First-principles data

CdHgS2 (cadmium mercury sulfide) [R3m, rhombohedral], +1% strain applied along the [11-20] axis by DFT (PBE) (remark: without LO-TO splitting) => highest zone-center phonon 273 cm-1
LaPbAlNbO6 [P4/nmm, tetragonal] by MACE-MPA-0 (machine-learned potential) => highest zone-centre vibration of the computed cell 762.3 cm⁻¹, energy relative to the F-43m order -9.560 meV/atom
Ta2InSnS4 [P-6m2], -0.75% uniaxial strain along [0001] by DFT (PBEsol) => mean transverse strain 0.070 %
SnPbHf2O6 (tin lead hafnium oxide) [Amm2, orthorhombic], +2% equibiaxial strain in (010), other strain components zero by DFT (PBE) => electron effective mass 0.37 m_e